DFT results

SevenNet-0 (machine-learned potential) gives SrCd (space group Pm-3m) a formation energy per atom of -0.4 eV per atom.